[PBEsol+SOC] tetragonal Sc5Co4Ni (No. 123), +2.4% uniaxial strain along [100]: mean density of states in a window of roughly ±0.2 eV centred on EF = 0.519 states/eV per atom, maximum atom-resolved spin moment = 0.567 Bohr magnetons, largest orbital moment magnitude on any atom = 0.031 Bohr magnetons